Calculated properties

Ir5Pt3 [#123], at 5 GPa | DFT-HSE06 | calculated band gap 0.00 eV
21R-SiC, +1.2% uniaxial strain along [1-100] | DSH | calculated band gap 2.92 eV [measured: unstrained SiC (21R, R3m): band gap = 2.86 eV (4.2 K, indirect, exciton gap (exciton binding energy not added))]